We ran r2SCAN with semicore states on an O atom (bonded to 1 In, 2 Ga and 1 Zn at 1.87 to 2.36 Å) in low-density a-InGaZnO4 (ρ = 5.53 g/cm³) (defect-free, quenched sample 8) (remark: such values missed their lab check; a learned potential made the glass) and found that its quadrupole coupling C_Q of ¹⁷O is -1.21 MHz.
When an O atom (bonded to H and C, and to Ru of the surface; donating an H bond to O) of intact adsorbed EtOH on (2×2)-O/Ru(0001) (0.25 ML, hcp hollow) (coverage 0.99 per nm²) is calculated with PBEsol ΔSCF on r2SCAN+rVV10 geometries (remark: not checked against measurements), the core-level O 1s binding-energy shift (relative to O bonded to H and C in gaseous EtOH, after adding the adsorbate-free surface's work function) is -0.46 eV.
When cleavage of the Al(NiPr2)–Cl bond in gas-phase AlCl(NiPr2) is calculated with B2GP-PLYP-D3(BJ)//ωB97X-D3(BJ) (remark: not checked against measurements), the bond dissociation energy at 0 K is 3.33 eV.
We ran harmonic transition-state theory on optB88-vdW//rev-vdW-DF2 on the elementary step CH3* + * → CH2* + H* on Mo(321) (remark: the same calculation in rev-vdW-DF2 missed its lab check on barriers) and found that its log10 of the forward rate constant in s⁻¹ (200 °C) is 5.3, its log10 of the forward rate constant in s⁻¹ (300 °C) is 6.5, its log10 of the forward rate constant in s⁻¹ (400 °C) is 7.4 and its log10 of the backward rate constant in s⁻¹ (300 °C, per site at unit coverages) is 5.3.
When a freestanding 1.11 nm thick membrane with (110) surface orientation, made of Pt (Fm-3m) (8 atomic layers) is calculated with RPBE on rescaled PBEsol geometries, the density of states at the Fermi level is 2.39 states/(eV atom).
When the SiHCl2 + SiH3Cl abstraction channel of the gas-phase SiHCl3 + SiH3 reaction is calculated with transition-state theory with Eckart tunneling on PBE0-D3(BJ)//ωB97X-D3(BJ), the log10 of the rate constant in cm³ molecule⁻¹ s⁻¹ (100 °C, high-pressure limit) is -22.1, the log10 of the rate constant in cm³ molecule⁻¹ s⁻¹ (200 °C, high-pressure limit) is -20.3, the log10 of the rate constant in cm³ molecule⁻¹ s⁻¹ (300 °C, high-pressure limit) is -19.0 and the log10 of the rate constant in cm³ molecule⁻¹ s⁻¹ (400 °C, high-pressure limit) is -18.1.
When aminobenzene on an otherwise adsorbate-free Cu(111) facet (coverage 1.14 per nm², intact) is calculated with rev-vdW-DF2, the shortest bond from adsorbate N to surface Cu is 2.22 Å.
We ran r2SCAN+rVV10 on the reaction SiH3Cl → SiH3* + Cl* (opening one of the surface's Si-O bonds) on dried non-crystalline SiO2 featuring exposed, strained Si sites and free OH groups at an areal density of 1.4 nm⁻² (1.45 nm² cell) (remark: not checked against measurements; one patch of a glass that a learned potential made; the slab has a lower form) and found that its reaction energy (from the separated reactants to the adsorbed products) is -1.38 eV.
We ran r2SCAN on a Ga atom (bonded to 4 O; 3.62 Å from the defect) at an O vacancy holding two H (charge +2; as one H on metal and a hydroxyl; the missing O was bonded to 3 Ga; nearest metals Ga at 1.8 Å, Ga at 1.8 Å, Ga at 2.6 Å, Ga at 3.1 Å and Ga at 3.5 Å) in a-Ga2O3 (remark: such values missed their lab check; a learned potential made the glass) and found that its quadrupole coupling C_Q of ⁷¹Ga is -13.5 MHz and its field-gradient asymmetry η is 0.77.
We ran HSE06 on Pb_Hf in monoclinic HfO2 (net spin 1 μB at charge -1 and 0 μB at charge -2) (remark: one charge is never the lowest (negative U); such barriers missed their lab check, and real ones can be far lower) and found that its classical capture barrier from the configuration-coordinate curves (electron capture at charge -1) is 0.61 eV and its Marcus capture barrier (electron capture at charge -1) is 0.62 eV.
We ran HSE06 on r2SCAN geometries on interstitial La in amorphous Si2N2O (charge +2, Fermi level at mid-gap, mean over cells' lowest sites) (remark: not checked against measurements; a learned potential made the glass; charge or spin leaves the guest in some cells; the guest binds to a flaw of the glass in some cells; the glass settled further in some cells) and found that its solution energy (against a free La atom) is -4.67 eV.
We ran RPBE-D3//r2SCAN+rVV10 on Mo(C6H6)2 adsorbed on 4H-SiC(0001), with one OH on each top Si atom (coverage 1.02 per nm², intact) (remark: not checked against measurements; the gap nearly closes, so it's sensitive to the cell and method; an idealized termination) and found that its adsorption energy (negative if bound) is -0.55 eV.
We ran r2SCAN+rVV10 on AlN(10-10), with one OH on each top Al and one H on each top N, after adsorbing 4.3 HF per nm² (0.93 nm² cell) (remark: a rebuilt layer, which a real surface needn't reach; from a provisional projection; the starting surface has a lower form) and found that its mean ICOHP of the intact back bonds to N before the modification (surface Al bonded to 1 F of the added atoms) is -5.43 eV and its mean ICOHP of the intact back bonds to N after the modification (surface Al bonded to 1 F of the added atoms) is -5.63 eV.
We ran transition-state theory on rev-vdW-DF2//r2SCAN+rVV10 on the reaction PCl3 → PCl2* + Cl* on Ge(100)-(2×1):H with one H per dimer atom (1.28 nm² cell, gas at 10 Pa) (remark: this method missed its lab check on sticking probabilities; a lower path may exist; a structure isn't fully relaxed; other bonds change too; the saddle may be that of another motion; with estimated vibrations) and found that its log10 of the rate constant of the reaction from the adsorbed state in s⁻¹ (250 °C) is -4.5.
When the (11-20) NbLiO3 surface (R3c) (LiNbO3-type structure, 15.4 Å slab, relaxed in the 1×1 cell, a corrugated cut whose sides interlock by 0.73 Å, with O outermost on both sides, for the O atom 0.71 Å below the outermost atom) is calculated with r2SCAN (remark: a lower structure may be missing), the outward displacement from the bulk site is -0.08 Å, the lateral displacement from the bulk site is 0.19 Å, the Bader charge is -1.05 e and the shortest O-Nb distance is 1.75 Å.
We ran LAK + Boltzmann transport with a constant mean free path on gamma′-AlCu3 (r2SCAN structure, axes a < c < b) (remark: the same calculation in r2SCAN missed its lab check) and found that its ordinary weak-field Hall coefficient at 295 K (negative if electron-like) (field along a) is 0.737 ×10⁻¹⁰ m³/C, its ordinary weak-field Hall coefficient at 295 K (negative if electron-like) (field along b) is 0.454 ×10⁻¹⁰ m³/C, its ordinary weak-field Hall coefficient at 295 K (negative if electron-like) (field along c) is 0.360 ×10⁻¹⁰ m³/C and its ordinary weak-field Hall coefficient at 295 K (negative if electron-like) (averaged over directions) is 0.517 ×10⁻¹⁰ m³/C.
When the gas-phase dissociative ionization e⁻ + SnH2Me2 → SnHMe2⁺ + H + 2 e⁻ is calculated with CCSD(T)//ωB97X-D3(BJ) (remark: not checked against measurements), the thermochemical threshold energy at 0 K is 9.97 eV.
We ran r2SCAN on the H_i–C_O pair in alpha-Al2O3 (R-3c) (charge +3, C1 symmetry, local vibrational mode: the 4th highest of 4) and found that its share of the mode's kinetic energy (on the defect's C) is 0.60, its share of the mode's kinetic energy (on an O 1.47 Å from the defect's C) is 0.21, its share of the mode's kinetic energy (on an O 1.51 Å from the defect's C) is 0.08 and its angle of the motion from the c axis (for the defect's C) is 23 degrees.
When the etch step CF4(g) → CF3 (on 1 Si) + F (on 1 Si) (CF4 breaking its C-F bond) on bare Si(100) with tilted surface dimers in a p(2×2) arrangement (1.18 nm² cell) is calculated with rev-vdW-DF2//r2SCAN+rVV10 (remark: not checked against measurements; a lower path may exist), the activation barrier (from the adsorbed state) is 1.04 eV, the transition-state energy (relative to the separated reactants) is 0.88 eV, the reverse barrier is 3.56 eV and the overall barrier (largest rise from any state to a later one) is 1.04 eV.
We ran r2SCAN+rVV10//rev-vdW-DF2 on the surface reaction SiClN(CH3)2_ads → SiN(CH3)2_ads + Cl_ads on NiSi(111), Ni/Si termination (remark: not checked against measurements; the surface itself rearranges) and found that its reaction energy (each species adsorbed separately) is -0.46 eV.
When gaseous GeF4(OH2) (name: aquatetrafluorogermanium) is calculated with r2SCAN-D4//ωB97X-D3(BJ) (remark: not checked against measurements), the vertical ionization energy is 12.82 eV, the vertical electron affinity is 0.26 eV, the adiabatic electron affinity (the anion is in loosely held pieces) is 1.71 eV and the anion vertical detachment energy (the anion is in loosely held pieces) is 4.18 eV.
We ran harmonic transition-state theory on r2SCAN+rVV10//rev-vdW-DF2 on cyclo[CH(SiH)CHCHCHCH](ads) → C5H5(ads) + SiH(ads) over Si-terminated Mo3Si (110) (remark: the same calculation in rev-vdW-DF2 missed its lab check on barriers) and found that its log10 of the forward rate constant in s⁻¹ (200 °C) is 6.1, its log10 of the forward rate constant in s⁻¹ (300 °C) is 7.2, its log10 of the forward rate constant in s⁻¹ (400 °C) is 8.0 and its log10 of the backward rate constant in s⁻¹ (300 °C, per site at unit coverages) is 5.6.
We ran rev-vdW-DF2 on the deposition of MoSi2(s) from MoI4(g) and 6 SiH2I2(g), releasing 4 SiI4(g) and 6 H2(g) (remark: this method missed its lab check, putting depositions too far uphill) and found that its electronic reaction energy is -3.52 eV, its reaction free energy with each gas at 1 bar (200 °C) is -4.39 eV, its reaction free energy with each gas at 1 bar (300 °C) is -4.54 eV and its reaction free energy with each gas at 1 bar (400 °C) is -4.70 eV.
We ran LAK on r2SCAN geometries on a Zn atom (bonded to 5 O at 2.01 to 2.14 Å) in amorphous InGaZnO_x (In/Ga/Zn molar ratio 5/1/3) (defect-free, quenched sample 2) (remark: such values missed their lab check; a learned potential made the glass) and found that its quadrupole coupling C_Q of ⁶⁷Zn is 16.3 MHz.